Computed values

amorphous Ga-Zn oxide (Ga:Zn = 1:2), Zn atom (bonded to 4 O; 3.38 Å from the defect) at an O vacancy (charge 0; the missing O was bonded to 3 Ga and 1 Zn; nearest metals Ga at 1.6 Å, Ga at 1.7 Å, Ga at 2.1 Å, Zn at 2.4 Å and Ga at 3.1 Å); r2SCAN (remark: not checked against measurements; a learned potential made the glass; with the core hole its sign may differ); initial-state Zn 1s binding-energy shift (relative to its element's mean in the defect-free film) -0.20 eV; initial-state Zn 1s binding-energy shift (relative to the same atom without the defect) 0.12 eV
a-InZnO (In:Zn = 1:2), Zn atom (with a share of the trapped electrons; neighbours O at 1.92, 2.03 and 2.09 Å; nearest metal Zn at 2.58 Å; 1.6 Å from the defect) at an O vacancy (charge 0; the missing O was bonded to 3 In and 2 Zn; nearest metals Zn at 1.6 Å, In at 1.9 Å, In at 2.4 Å, Zn at 2.4 Å and In at 2.7 Å); r2SCAN (remark: not checked against measurements; a learned potential made the glass; includes a lasting rearrangement of the glass; with the core hole its sign may differ); initial-state Zn 1s binding-energy shift (relative to its element's mean in the defect-free film) 0.60 eV; initial-state Zn 1s binding-energy shift (relative to the same atom without the defect) 0.56 eV
a-InZnO (In:Zn = 5:1), Zn atom (bonded to 5 O; 2.87 Å from the defect) at an O vacancy holding two H (charge 0; as two H on metals; the missing O was bonded to 3 In; nearest metals In at 2.0 Å, In at 2.3 Å, In at 2.5 Å, Zn at 2.9 Å and In at 3.4 Å); r2SCAN (remark: not checked against measurements; a learned potential made the glass; with the core hole its sign may differ); initial-state Zn 1s binding-energy shift (relative to its element's mean in the defect-free film) -0.02 eV; initial-state Zn 1s binding-energy shift (relative to the same atom without the defect) 0.02 eV
a-InZnO (In:Zn = 1:5), Zn atom (bonded to 4 O; 2.76 Å from the defect) at interstitial H (charge +1; as a hydroxyl; nearest metals Zn at 2.3 Å, Zn at 2.4 Å, Zn at 2.8 Å, Zn at 2.8 Å and Zn at 2.8 Å); r2SCAN (remark: not checked against measurements; a learned potential made the glass; without the cell's charged background, about 0.2 eV higher per unit of positive charge; with the core hole its sign may differ); initial-state Zn 1s binding-energy shift (relative to its element's mean in the defect-free film) 0.01 eV; initial-state Zn 1s binding-energy shift (relative to the same atom without the defect) 0.18 eV
amorphous Ga-Zn oxide (Ga:Zn = 1:5), Zn atom (bonded to 4 O; 3.77 Å from the defect) at interstitial H (charge -1; as H on metal; nearest metals Zn at 1.6 Å, Zn at 1.8 Å, Zn at 3.0 Å, Zn at 3.0 Å and Zn at 3.2 Å); r2SCAN (remark: not checked against measurements; a learned potential made the glass; usually not the lowest form at this charge; without the cell's charged background, about 0.2 eV higher per unit of positive charge; with the core hole its sign may differ); initial-state Zn 1s binding-energy shift (relative to its element's mean in the defect-free film) -0.26 eV; initial-state Zn 1s binding-energy shift (relative to the same atom without the defect) 0.16 eV
a-InZnO (In:Zn = 2:1), Zn atom (bonded to 4 O; 3.97 Å from the defect) at an O vacancy holding one H (charge +1; as H on metal; the missing O was bonded to 3 In; nearest metals In at 2.0 Å, In at 2.3 Å, In at 2.4 Å, In at 3.1 Å and In at 3.2 Å); r2SCAN (remark: not checked against measurements; a learned potential made the glass; the structure isn't a minimum in HSE06; without the cell's charged background, about 0.2 eV higher per unit of positive charge; with the core hole its sign may differ); initial-state Zn 1s binding-energy shift (relative to its element's mean in the defect-free film) -0.11 eV; initial-state Zn 1s binding-energy shift (relative to the same atom without the defect) 0.01 eV
a-InGaZnO (In:Ga:Zn = 1:3:6), Zn atom (bonded to 4 O; 1.91 Å from the defect) at an O vacancy (charge +2; the missing O was bonded to 2 Ga and 1 Zn; nearest metals Ga at 1.8 Å, Zn at 1.9 Å, Ga at 2.7 Å, In at 3.1 Å and Zn at 3.1 Å); r2SCAN (remark: not checked against measurements; a learned potential made the glass; without the cell's charged background, about 0.2 eV higher per unit of positive charge; with the core hole its sign may differ); initial-state Zn 1s binding-energy shift (relative to its element's mean in the defect-free film) 0.27 eV; initial-state Zn 1s binding-energy shift (relative to the same atom without the defect) 0.23 eV
a-GaZnO (Ga:Zn = 2:1), Zn atom (bonded to 4 O; 2.82 Å from the defect) at interstitial H (charge -1; as a hydroxyl; nearest metals Ga at 2.4 Å, Zn at 2.5 Å, Ga at 2.7 Å, Zn at 2.8 Å and Ga at 2.9 Å); r2SCAN (remark: not checked against measurements; a learned potential made the glass; metals trap two of the electrons; includes a lasting rearrangement of the glass; without the cell's charged background, about 0.2 eV higher per unit of positive charge; with the core hole its sign may differ); initial-state Zn 1s binding-energy shift (relative to its element's mean in the defect-free film) 0.19 eV; initial-state Zn 1s binding-energy shift (relative to the same atom without the defect) 0.34 eV